Compound, System, Theory, Remark, Ionization potential (IP) [eV]
ordered WS1.5Te0.5, "S-site Se (site 2 of 3) in a sheet, 16.7% Se-doped", HISS, "doubtful: the k-mesh, or the interpolation on it, may be too coarse", 6.41